{"formula": "ScGe2SbSe5", "sg": "P3m1", "case": "Cl substituting for Se (next to 3 Sc), 5% Cl", "xc": "DFT (r2SCAN)", "theoretical widest band gap in the vicinity of the Fermi level [eV]": 0.769, "theoretical ε(lowest unoccupied) − ε(highest occupied) [eV]": 0.000}
{"formula": "BaSn5", "case": "(11-20) film, about 8 Å thick, with Au for the outermost Sn", "xc": "DFT-LDA", "remark": "doubtful", "average DOS within approximately ±0.2 eV of the Fermi level [states/eV per atom]": 0.407}
{"formula": "trigonal Cd3SSeTe", "sg": "#156", "xc": "DFT (PBEsol)", "remark": "doubtful", "G_Hill [GPa]": 9.93, "modulus of elasticity (Hill average) [GPa]": 27.91, "elastic stiffness constant C11 [GPa]": 62.12, "elastic stiffness constant C12 [GPa]": 48.45, "elastic stiffness constant C13 [GPa]": 36.41, "elastic stiffness constant C33 [GPa]": 77.72}
{"formula": "rhombohedral Bi", "case": "(11-20) surface plane, 11.5 Å slab", "xc": "DFT-LDA", "remark": "doubtful", "average DOS within approximately ±0.2 eV of the Fermi level [states/eV per atom]": 0.139}
{"formula": "FeCoB2", "sg": "Amm2", "xc": "MACE-MPA-0 (machine-learned potential)", "ΔEf [eV atom⁻¹]": -0.4}
{"formula": "orthorhombic KNaPbPN", "sg": "#25", "xc": "DFT (PBE)", "theoretical band-gap energy [eV]": 0.0}
{"formula": "tetragonal InGaBi2", "sg": "#115", "case": "(001) surface plane, 14.3 Å slab", "xc": "PBE+D3(BJ)", "remark": "doubtful", "average DOS within approximately ±0.2 eV of the Fermi level [states/eV per atom]": 0.279}
{"formula": "monoclinic CdHgZn2S4", "sg": "#8", "case": "(010) surface plane, 5.9 Å slab", "xc": "DFT (PBEsol)", "average nearest-neighbor distance ⟨dNN⟩ [Å]": 2.324, "film thickness measured between the outermost atomic centers [Å]": 4.451, "shortest nearest-neighbor distance [Å]": 2.242}